Calculated properties

Calculations on the (10$\bar{1}$1) surface plane of Ta$_{2}$W$_{2}$Mo (space group R$\bar{3}$m) (thickness t = 11.3 Å) with HSE06 hybrid DFT yield a calculated E$_{g}$ of 0.00 eV.